Simulation summary

Task: estimate the PBEsol result for a two-dimensional crystal of AsSb₃Se₃Te₃.
Answer: mean distance to the nearest neighbour 2.798 Å, height between the outermost atoms 7.224 Å, lattice constant a 4.046 Å, lattice constant b 7.020 Å and mean distance from the As site to its 6 nearest neighbours 2.841 Å

Q: What does rev-vdW-DF2 give for WMoS2Te2 [P3m1] (+2.25% shear strain between [1-100] and [11-20])?
A: The mean distance to the nearest neighbour is 2.523 Å, the shortest distance from S to its first shell of neighbours is 2.426 Å and the longest distance from S to its first shell of neighbours is 2.448 Å.

Task: estimate the r²SCAN result for CdHg3Se4 [P-43m] (-1.5% biaxial strain in the (001) plane, other dimensions held).
Answer: mean distance to the nearest neighbour 2.642 Å, shortest distance from Se to its first shell of neighbours 2.635 Å and longest distance from Se to its first shell of neighbours 2.654 Å

Task: estimate the PBEsol result for a two-dimensional crystal of iron(II) bromide (+4% biaxial strain in its plane).
Answer: mean distance to the nearest neighbour 2.605 Å, height between the outermost atoms 2.868 Å, shortest distance from Fe to its first shell of neighbours 2.605 Å and longest distance from Fe to its first shell of neighbours 2.605 Å

Q: What does PBE give for SnSiO₄ [#30] (+1.12% shear strain between [001] and [010])?
A: The mean distance to the nearest neighbour is 1.770 Å, the shortest distance from Sn to its first shell of neighbours is 2.036 Å and the longest distance from Sn to its first shell of neighbours is 2.137 Å.

Task: estimate the PBE result for Ge2Si [Fm-3m] (on the lattice of Pt2Si).
Answer: mean distance to the nearest neighbour 2.486 Å and mean distance from the Ge site to its 4 nearest neighbours 2.486 Å

Q: What does LDA give for Hf₃ZrO₈ [#12] (-3% biaxial strain in the (001) plane, other dimensions held)?
A: The mean distance to the nearest neighbour is 2.033 Å, the shortest distance from O to its first shell of neighbours is 2.031 Å and the longest distance from O to its first shell of neighbours is 2.037 Å.

Q: What does PBEsol give for LiLaZn₄Ge₄ [#99] (+3% uniaxial strain along [110], other dimensions held)?
A: The mean distance to the nearest neighbour is 2.619 Å, the shortest distance from Ge to its first shell of neighbours is 2.403 Å and the longest distance from Ge to its first shell of neighbours is 2.625 Å.

Task: estimate the r²SCAN result for bct tin [#139] (-3.6% uniaxial strain along [100], other dimensions held).
Answer: mean distance to the nearest neighbour 3.248 Å, shortest distance from Sn to its first shell of neighbours 3.248 Å and longest distance from Sn to its first shell of neighbours 3.450 Å

Task: estimate the PBE result for Ba₃TaPb₂O₉ [#123] (on the lattice of Ba3TaTi2O9).
Answer: mean distance to the nearest neighbour 2.158 Å and mean distance from the Pb site to its 6 nearest neighbours 2.059 Å

Q: What does PBEsol give for a two-dimensional crystal of ReNbS₂Te₂ (+2.4% biaxial strain in its plane)?
A: The mean distance to the nearest neighbour is 2.513 Å, the height between the outermost atoms is 3.384 Å, the shortest distance from S to its first shell of neighbours is 2.410 Å and the longest distance from S to its first shell of neighbours is 2.477 Å.

Task: estimate the PBEsol result for Rb₂MnTe₂ [#72] (+4.5% shear strain between [001] and [100]).
Answer: mean distance to the nearest neighbour 3.074 Å, shortest distance from Mn to its first shell of neighbours 2.711 Å and longest distance from Mn to its first shell of neighbours 2.729 Å

Task: estimate the PBE result for a sheet of Ga2SeS (-1% uniaxial strain along a shortest lattice vector).
Answer: mean distance to the nearest neighbour 2.430 Å, height between the outermost atoms 4.764 Å, shortest distance from Se to its first shell of neighbours 2.470 Å, longest distance from Se to its first shell of neighbours 2.476 Å and transverse strain in the plane 0.235 %

Q: What does PBEsol give for KLaSn₂O₆ [#121] (-2.25% biaxial strain in the (001) plane, other dimensions held)?
A: The mean distance to the nearest neighbour is 2.134 Å, the shortest distance from K to its first shell of neighbours is 2.667 Å and the longest distance from K to its first shell of neighbours is 3.453 Å.

Task: estimate the PBEsol result for VCr3B3C [Amm2] (+1.6% biaxial strain in the (001) plane, other dimensions held).
Answer: mean distance to the nearest neighbour 1.956 Å, shortest distance from V to its first shell of neighbours 2.178 Å and longest distance from V to its first shell of neighbours 2.278 Å

Task: estimate the PBEsol result for SrMg₂N₂ [#99] (-1.5% uniaxial strain along [100], other dimensions held).
Answer: mean distance to the nearest neighbour 2.138 Å, shortest distance from N to its first shell of neighbours 2.020 Å and longest distance from N to its first shell of neighbours 2.223 Å